First-principles data

At the r²SCAN level, TiV2C2 [R-3m] shows a calculated density of 5.46 g/cm^3, a formation energy ΔEcp relative to the most competing phases of 8 meV atom⁻¹, a cohesive energy per atom of 6.59 eV atom⁻¹ and a density of states at the Fermi energy of 0.29 per eV per atom.

According to r2SCAN+rVV10, K2V3Te6 [C2/m] has a calculated density of 5.00 g/cm^3, a formation energy ΔEcp relative to the most competing phases of 21 meV atom⁻¹, a cohesive energy per atom of 3.59 eV atom⁻¹ and a density of states at the Fermi energy of 0.34 per eV per atom.